Relaxed structures from a DFT study of S on P's site at the P core of the 90° Shockley partial in InP (F-43m)

They can include metastable forms and reference structures, such as a clean host or a free molecule. Learned potentials proposed many of the starting structures, and made any amorphous part.

The defect in the dipole's cell (In288P287S, charge -3), relaxed in r2SCAN:
576
Lattice="20.4103 -20.5032 0.021 22.9027 20.5032 -0.0398 0 0 16.707" pbc="T T T"
P 21.218 -17.526 0.017
In 23.608 -16.661 0.019
P 16.258 -14.129 0.017
P 23.509 -14.101 0.009
In 18.672 -13.265 0.015
P 11.414 -10.713 0.022
P 18.666 -10.698 0.01
In 21.079 -9.838 0.006
P 21.131 -7.277 0.005
In 8.959 -6.378 0.02
In 23.541 -6.406 0
In 30.694 -6.44 0.005
P 30.76 -3.908 0.003
P 37.684 -3.899 0.045
P 8.863 -3.82 0.021
P 23.674 -3.85 -0.001
In 3.976 -2.98 0.012
In 18.929 -2.999 -0.002
P 19.351 -0.463 -0.009
P 39.702 -0.452 -0.006
In 37.199 0.279 0.017
In 1.133 0.421 0.01
In 8.196 0.407 0.039
P 36.832 2.874 -0.003
P 22.062 2.983 -0.01
P 29.308 2.974 -0.004
In 39.227 3.799 -0.019
In 17.377 3.899 -0.007
In 24.483 3.856 -0.007
P 31.863 6.332 0.018
P 17.443 6.441 -0.003
P 24.598 6.415 -0.009
In 34.302 7.185 -0.007
In 19.834 7.285 -0.012
In 27.02 7.266 -0.002
P 19.844 9.833 -0.01
P 27.054 9.828 -0.009
In 15.043 10.654 0.012
In 22.24 10.695 -0.016
In 29.478 10.675 0.003
P 15.004 13.19 0.047
P 22.191 13.248 -0.02
P 29.447 13.241 -0.014
In 17.381 14.076 0.004
In 24.591 14.105 -0.022
P 24.473 16.659 -0.033
In 19.625 17.513 -0.01
In 33.13 -2.989 0.102
P 3.561 -0.441 0.075
In 31.815 3.735 0.055
P 33.69 -0.549 0.213
In 14.541 0.594 0.2
In 12.055 0.598 1.469
P 12.757 -3.732 1.933
In 12.676 -6.314 2.033
P 29.96 -0.479 2.025
In 40.895 0.427 2.047
P 11.423 3.041 2.018
In 6.756 3.902 2.037
In 13.784 3.947 2.046
In 9.07 7.296 2.029
P 17.613 -17.522 2.098
In 20.013 -16.663 2.104
P 19.909 -14.103 2.098
P 27.088 -14.054 2.069
In 15.012 -13.3 2.107
In 22.311 -13.248 2.096
P 15.033 -10.709 2.099
P 22.284 -10.689 2.092
P 29.459 -10.668 2.072
In 31.873 -9.87 2.077
In 10.22 -9.789 2.112
In 17.456 -9.842 2.1
In 24.683 -9.821 2.09
P 17.515 -7.271 2.104
P 24.72 -7.268 2.087
P 31.867 -7.341 2.074
P 10.237 -7.195 2.104
In 19.941 -6.416 2.097
In 27.123 -6.415 2.08
P 20.089 -3.855 2.104
P 27.219 -3.865 2.073
P 5.238 -3.817 2.112
In 22.515 -2.976 2.09
In 29.618 -3.009 2.066
In 7.658 -2.917 2.147
In 15.282 -2.939 2.062
In 36.543 -2.914 2.13
P 15.9 -0.45 2.119
P 36.034 -0.452 2.139
P 22.87 -0.431 2.096
In 4.801 0.433 2.14
In 18.272 0.417 2.108
In 25.292 0.455 2.072
P 4.396 2.979 2.08
P 18.502 2.973 2.081
P 25.676 2.998 2.085
In 35.546 3.636 2.093
In 20.895 3.85 2.084
In 28.137 3.84 2.097
P 35.504 6.27 2.078
P 21.004 6.407 2.079
P 28.229 6.408 2.09
P 13.839 6.48 2.075
In 30.681 7.215 2.117
In 16.245 7.27 2.082
In 23.406 7.279 2.079
P 16.249 9.811 2.09
P 23.44 9.838 2.076
P 30.707 9.807 2.089
In 18.64 10.67 2.08
In 25.849 10.701 2.078
P 18.596 13.212 2.078
P 25.819 13.262 2.071
In 20.976 14.092 2.071
In 28.235 14.125 2.076
P 20.864 16.637 2.06
In 23.24 17.51 2.056
P 22.899 20.056 2.058
In 34.234 -6.426 2.158
P 34.191 -3.898 2.241
P 33.03 2.825 2.158
P 7.256 -0.376 2.259
In 32.447 0.259 2.275
P 12.319 -0.424 3.857
In 37.403 0.396 4.021
P 30.66 -4.053 4.13
In 11.649 -2.891 4.092
In 28.843 0.418 4.08
P 14.917 2.971 4.12
P 7.876 3.11 4.15
In 10.265 3.947 4.117
P 10.26 6.489 4.12
P 21.228 -17.518 4.194
In 23.624 -16.661 4.193
P 16.291 -14.098 4.19
P 23.51 -14.105 4.185
In 18.702 -13.247 4.188
In 25.903 -13.246 4.175
P 11.421 -10.699 4.196
P 18.684 -10.685 4.184
P 25.861 -10.694 4.175
In 28.259 -9.859 4.165
In 13.833 -9.787 4.176
In 21.095 -9.831 4.181
P 21.145 -7.272 4.179
P 28.26 -7.322 4.168
P 13.862 -7.197 4.157
In 30.675 -6.566 4.162
In 16.311 -6.377 4.188
In 23.552 -6.4 4.174
In 9.038 -6.248 4.195
P 37.74 -3.897 4.171
P 16.428 -3.812 4.197
P 23.69 -3.846 4.174
P 9.075 -3.639 4.205
In 3.955 -2.988 4.192
In 18.895 -2.975 4.188
In 26.1 -2.978 4.162
P 3.57 -0.444 4.187
P 26.433 -0.433 4.164
P 39.83 -0.439 4.175
In 1.161 0.434 4.171
In 14.713 0.397 4.195
In 21.745 0.438 4.21
P 29.35 2.948 4.183
P 36.9 2.948 4.175
P 22.069 2.988 4.175
In 17.307 3.826 4.158
In 39.297 3.84 4.152
In 24.487 3.867 4.169
P 31.884 6.307 4.213
P 17.408 6.383 4.165
P 24.607 6.429 4.168
In 34.311 7.205 4.157
In 12.657 7.303 4.164
In 19.803 7.25 4.165
In 27.029 7.293 4.168
P 12.648 9.838 4.164
P 19.832 9.802 4.163
P 27.079 9.861 4.164
In 15.054 10.649 4.175
In 22.226 10.68 4.163
In 29.507 10.728 4.165
P 15.034 13.182 4.189
P 22.186 13.233 4.158
P 29.515 13.312 4.158
In 17.409 14.071 4.166
In 24.583 14.097 4.158
P 24.461 16.65 4.151
In 19.681 17.516 4.154
In 32.969 -3.09 4.336
P 19.325 -0.44 4.251
In 31.879 3.696 4.254
In 8.368 0.593 4.389
P 32.296 -0.613 4.942
In 10.85 0.591 5.657
P 30.266 -0.615 5.945
P 36.308 -0.472 6.126
In 29.634 -3.097 6.208
In 36.56 -3.02 6.238
P 11.431 3.042 6.181
In 13.82 3.866 6.224
In 28.132 3.857 6.233
P 13.834 6.422 6.237
In 9.07 7.29 6.222
In 25.844 10.691 6.25
P 18.608 13.198 6.244
P 25.81 13.249 6.246
In 28.224 14.106 6.24
P 20.881 16.639 6.243
In 23.258 17.519 6.248
P 17.625 -17.511 6.294
In 20.03 -16.657 6.291
P 19.914 -14.096 6.282
P 27.086 -14.059 6.279
In 15.073 -13.236 6.276
In 22.319 -13.245 6.277
P 15.057 -10.663 6.264
P 22.288 -10.685 6.273
P 29.459 -10.668 6.258
In 31.865 -9.853 6.278
In 10.222 -9.782 6.281
In 17.481 -9.822 6.271
In 24.687 -9.817 6.261
P 17.535 -7.26 6.263
P 24.724 -7.264 6.264
P 31.862 -7.318 6.278
P 10.236 -7.19 6.282
In 34.263 -6.505 6.301
In 19.959 -6.407 6.268
In 27.131 -6.427 6.258
In 12.675 -6.312 6.269
P 34.23 -3.971 6.346
P 20.11 -3.852 6.263
P 27.227 -3.876 6.254
P 5.217 -3.844 6.272
P 12.744 -3.725 6.275
In 22.536 -2.976 6.266
In 7.625 -2.924 6.272
In 15.247 -2.92 6.308
P 7.008 -0.434 6.323
P 22.937 -0.436 6.276
In 4.64 0.428 6.313
In 18.099 0.429 6.324
In 40.956 0.448 6.252
In 25.348 0.461 6.267
P 4.382 2.986 6.271
P 18.471 2.973 6.256
P 25.682 3.009 6.257
In 20.875 3.843 6.254
In 35.677 3.825 6.265
In 6.754 3.893 6.266
P 20.993 6.402 6.255
P 28.229 6.421 6.255
P 35.561 6.395 6.257
In 16.232 7.249 6.251
In 30.674 7.248 6.265
In 23.396 7.274 6.251
P 16.248 9.793 6.255
P 23.433 9.832 6.252
P 30.704 9.83 6.256
In 18.64 10.655 6.251
In 20.988 14.089 6.25
P 22.964 20.074 6.257
P 15.642 -0.381 6.425
P 33.252 2.91 6.356
In 33.964 0.414 6.588
P 10.582 -0.439 8.031
In 29.15 0.436 8.189
In 37.397 0.379 8.231
In 28.286 -9.8 8.343
P 13.899 -7.239 8.335
P 30.805 -3.851 8.343
P 37.732 -3.931 8.321
In 26.134 -2.953 8.341
In 11.276 -2.909 8.267
P 39.802 -0.453 8.33
P 26.647 -0.423 8.269
In 21.762 0.44 8.345
P 7.933 2.985 8.332
P 22.059 2.991 8.343
P 29.396 2.985 8.292
P 14.997 3.107 8.336
In 10.292 3.902 8.281
In 17.371 3.905 8.348
In 24.477 3.868 8.336
P 10.255 6.449 8.304
P 17.438 6.445 8.345
P 24.593 6.424 8.342
In 34.316 7.232 8.348
In 12.655 7.267 8.325
In 19.83 7.287 8.345
In 27.016 7.273 8.34
P 12.647 9.807 8.337
P 19.844 9.834 8.347
P 27.052 9.835 8.342
In 15.056 10.615 8.347
In 22.24 10.695 8.343
In 29.475 10.685 8.343
P 22.196 13.247 8.344
P 29.446 13.249 8.337
In 17.413 14.033 8.33
In 24.597 14.105 8.34
P 24.483 16.658 8.338
In 19.671 17.494 8.327
P 21.228 -17.517 8.388
In 23.619 -16.653 8.381
P 16.283 -14.097 8.374
P 23.517 -14.091 8.369
In 18.699 -13.245 8.373
In 25.899 -13.191 8.353
P 11.421 -10.679 8.378
P 18.682 -10.679 8.366
P 25.881 -10.642 8.353
In 13.845 -9.814 8.36
In 21.096 -9.823 8.362
P 21.149 -7.262 8.36
P 28.319 -7.249 8.35
In 8.959 -6.374 8.374
In 16.338 -6.404 8.357
In 23.562 -6.392 8.355
In 30.726 -6.412 8.361
P 8.861 -3.817 8.377
P 16.488 -3.849 8.352
P 23.716 -3.832 8.352
In 3.986 -2.98 8.377
In 18.934 -2.99 8.358
P 19.356 -0.455 8.351
In 1.172 0.434 8.415
In 8.194 0.408 8.396
P 36.892 2.924 8.356
In 31.893 3.773 8.377
In 39.297 3.838 8.35
P 31.885 6.36 8.353
P 15.034 13.15 8.363
In 33.234 -3.107 8.505
P 3.588 -0.439 8.452
In 14.537 0.596 8.557
P 34.022 -0.653 9
In 12.052 0.597 9.823
P 35.988 -0.623 10.102
P 12.757 -3.728 10.289
P 27.087 -14.05 10.427
P 22.293 -10.681 10.449
P 29.451 -10.664 10.431
In 31.857 -9.866 10.442
In 24.693 -9.809 10.446
P 24.739 -7.254 10.442
In 27.143 -6.393 10.437
In 12.677 -6.309 10.391
P 27.267 -3.838 10.432
In 36.56 -3.119 10.419
In 22.54 -2.967 10.437
In 29.677 -2.999 10.438
In 15.281 -2.936 10.417
P 30.049 -0.452 10.389
P 22.952 -0.426 10.419
In 25.408 0.443 10.365
P 4.4 2.981 10.443
P 11.421 3.04 10.372
P 18.5 2.981 10.434
P 25.692 2.997 10.406
In 35.543 3.672 10.436
In 28.148 3.827 10.397
In 6.759 3.906 10.395
In 13.782 3.944 10.401
In 20.893 3.858 10.437
P 35.505 6.29 10.427
P 21.001 6.414 10.436
P 28.235 6.4 10.415
P 13.84 6.477 10.43
In 30.671 7.248 10.439
In 9.068 7.298 10.387
In 16.247 7.264 10.437
In 23.404 7.282 10.435
P 16.25 9.803 10.444
P 23.438 9.839 10.435
P 30.704 9.83 10.43
In 18.638 10.668 10.437
In 25.85 10.699 10.434
P 18.593 13.213 10.437
P 25.82 13.259 10.433
In 20.976 14.09 10.431
In 28.236 14.123 10.434
P 20.857 16.639 10.426
In 23.237 17.512 10.42
P 22.869 20.058 10.43
P 17.619 -17.518 10.479
In 20.023 -16.657 10.475
P 19.91 -14.098 10.462
In 15.02 -13.292 10.464
In 22.314 -13.241 10.456
P 15.037 -10.703 10.455
In 10.221 -9.78 10.473
In 17.461 -9.838 10.456
P 17.523 -7.267 10.459
P 31.845 -7.329 10.45
P 10.238 -7.188 10.461
In 34.263 -6.596 10.501
In 19.95 -6.409 10.45
P 5.24 -3.819 10.476
P 20.11 -3.848 10.454
In 7.66 -2.918 10.507
P 15.899 -0.447 10.473
In 4.814 0.435 10.517
In 18.269 0.424 10.462
In 40.859 0.432 10.458
P 33.01 2.91 10.526
P 34.243 -4.085 10.579
P 7.266 -0.376 10.621
In 32.432 0.404 10.643
P 12.318 -0.424 12.212
In 11.65 -2.891 12.448
P 16.252 -14.146 12.549
P 23.513 -14.098 12.542
In 18.669 -13.275 12.548
In 25.906 -13.231 12.532
P 18.67 -10.707 12.539
P 25.873 -10.675 12.531
In 13.831 -9.793 12.536
In 21.084 -9.841 12.537
In 28.27 -9.822 12.524
P 21.146 -7.279 12.532
P 28.286 -7.276 12.529
P 13.863 -7.202 12.511
In 30.69 -6.46 12.542
In 16.311 -6.38 12.542
In 23.554 -6.398 12.528
P 30.721 -3.917 12.546
P 16.432 -3.814 12.547
P 23.707 -3.843 12.522
In 18.899 -2.974 12.532
In 26.122 -2.966 12.524
P 39.566 -0.453 12.452
P 3.551 -0.447 12.546
P 26.482 -0.423 12.494
In 1.136 0.427 12.543
In 14.713 0.397 12.549
In 21.774 0.433 12.525
In 28.904 0.454 12.498
P 36.807 2.878 12.515
P 14.919 2.971 12.474
P 22.079 2.985 12.515
P 29.31 2.993 12.515
P 7.878 3.108 12.505
In 17.308 3.831 12.515
In 39.231 3.781 12.516
In 10.267 3.945 12.472
In 24.501 3.855 12.506
P 17.408 6.389 12.527
P 24.614 6.418 12.513
P 31.857 6.382 12.544
P 10.258 6.486 12.474
In 34.309 7.197 12.528
In 12.655 7.298 12.517
In 19.802 7.257 12.525
In 27.038 7.276 12.51
P 12.645 9.832 12.516
P 19.826 9.811 12.527
P 27.082 9.847 12.513
In 15.061 10.612 12.544
In 22.223 10.681 12.523
In 29.507 10.724 12.521
P 22.177 13.235 12.522
P 29.517 13.308 12.514
In 17.394 14.065 12.527
In 24.577 14.095 12.517
P 24.45 16.649 12.514
In 19.637 17.523 12.502
P 21.232 -17.52 12.558
In 23.627 -16.656 12.553
P 11.422 -10.706 12.552
In 9.039 -6.25 12.554
P 37.702 -3.899 12.552
P 9.078 -3.641 12.562
In 33.118 -3.155 12.65
In 3.947 -2.99 12.551
P 19.346 -0.44 12.587
In 37.003 0.296 12.567
In 31.789 3.81 12.603
P 15.037 13.136 12.575
S 33.39 -0.647 12.673
In 8.376 0.593 12.749
In 10.856 0.592 14.015
P 11.435 3.043 14.535
P 17.585 -17.541 14.639
In 19.994 -16.68 14.638
P 19.895 -14.116 14.635
P 27.084 -14.06 14.632
In 15.003 -13.31 14.635
In 22.301 -13.255 14.629
P 15.03 -10.719 14.616
P 22.282 -10.693 14.626
P 29.453 -10.671 14.61
In 17.453 -9.854 14.624
In 31.856 -9.853 14.623
In 10.223 -9.792 14.639
In 24.681 -9.815 14.615
P 17.521 -7.286 14.614
P 24.725 -7.26 14.618
P 31.847 -7.323 14.628
P 10.237 -7.198 14.637
In 19.945 -6.423 14.617
In 27.129 -6.398 14.618
In 12.675 -6.316 14.623
P 5.217 -3.85 14.624
P 20.1 -3.865 14.608
P 27.243 -3.847 14.619
P 12.746 -3.728 14.628
In 22.526 -2.986 14.607
In 29.645 -2.976 14.642
In 7.624 -2.927 14.626
P 22.92 -0.445 14.608
P 30.016 -0.448 14.583
In 40.774 0.395 14.567
In 25.328 0.454 14.587
P 4.387 2.984 14.624
P 18.479 2.971 14.607
P 25.671 3.001 14.606
In 35.505 3.626 14.633
In 20.887 3.836 14.601
In 6.756 3.894 14.619
In 13.824 3.865 14.578
In 28.116 3.855 14.615
P 35.496 6.26 14.609
P 13.837 6.42 14.588
P 21 6.397 14.606
P 28.224 6.42 14.611
In 9.067 7.289 14.573
In 16.233 7.253 14.618
In 23.406 7.263 14.602
In 30.665 7.252 14.641
P 16.245 9.796 14.637
P 23.437 9.823 14.604
P 30.701 9.832 14.616
In 18.631 10.673 14.614
In 25.848 10.68 14.602
P 18.582 13.219 14.621
P 25.81 13.239 14.598
In 20.964 14.103 14.606
In 28.224 14.099 14.596
P 20.836 16.654 14.6
In 23.218 17.525 14.596
P 22.844 20.071 14.578
In 34.244 -6.506 14.669
P 34.234 -3.996 14.735
In 36.556 -2.968 14.654
In 15.25 -2.922 14.658
P 35.961 -0.532 14.68
P 7.008 -0.437 14.675
In 4.641 0.425 14.661
In 18.112 0.426 14.663
P 32.992 2.843 14.651
P 15.651 -0.382 14.774
In 32.503 0.274 14.868
P 10.584 -0.441 16.386
In 11.278 -2.911 16.619
In 10.294 3.903 16.633
In 25.89 -13.201 16.704
P 25.869 -10.655 16.704
In 13.835 -9.834 16.709
In 28.272 -9.817 16.696
P 13.893 -7.255 16.685
P 28.292 -7.274 16.702
In 16.331 -6.415 16.706
P 16.483 -3.858 16.702
In 26.083 -2.969 16.697
P 26.435 -0.427 16.691
In 21.755 0.434 16.686
In 28.864 0.436 16.653
P 7.936 2.984 16.683
P 15.001 3.106 16.69
P 10.257 6.449 16.654
In 12.657 7.266 16.673
P 12.649 9.805 16.677
